Task: estimate the LAK on r2SCAN geometries result for an In atom (bonded to 5 O at 2.08 to 2.21 Å) in InGaZnO4 (amorphous) (non-defective cell, melt-quench realization 7) (remark: such values missed their lab check, which had only other elements; a learned potential made the glass).
Answer: quadrupole coupling C_Q of ¹¹⁵In 285 MHz